formula; space group; system; method; remark; magnetic moment [μB per atom]
KCrAs2O7; C2; -; PBE+U; -; 0.27
MnVO3; R-3; on the lattice of MnNiO3; PBEsol; -; 0.78
MgNiO2; C2/m; -0.75% equibiaxial strain in (001); PBE; doubtful; 0.17
CoPtAl2; Fm-3m; -; PBE; -; 0.27